Simulation summary

transition-state theory on ωB97M-V//r2SCAN+rVV10 with a CCSD(T) cluster correction run on non-crystalline SiO₂ with 4.1 surface OH per nm², reaction O-H* + O-MoOCl3* → (O)2MoOCl2* + HCl (later ligand exchange; following O-H* + MoOCl4 → O-MoOCl3* + HCl; the grafted Mo is bonded to one O and one OH of the surface), periodic surface cell, 1.45 nm² (remark: r2SCAN+rVV10 missed its lab check on barriers; one patch of a glass that a learned potential made) finished: log₁₀ of the first-order rate constant for barrier crossing at 100 °C, in s⁻¹ = -2.7, log₁₀ of the first-order rate constant for barrier crossing at 200 °C, in s⁻¹ = 0.5, log₁₀ of the first-order rate constant for barrier crossing at 300 °C, in s⁻¹ = 2.6, log₁₀ of the first-order rate constant for barrier crossing at 400 °C, in s⁻¹ = 4.0
PBEsol ΔSCF on r2SCAN+rVV10 geometries run on bare (100) face of TiN, Cl atom (bonded to Mo) of intact adsorbed MoCl5, areal coverage of 0.86 per square nanometer (remark: not checked against measurements; may be in another magnetic state; a charge-transfer final state, so the main line may lie higher) finished: Cl 2p3/2 core-electron binding energy shift (ΔCEBE) relative to Cl bound to H in an isolated HCl molecule once the adsorbate-free substrate's work function is added = -7.08 eV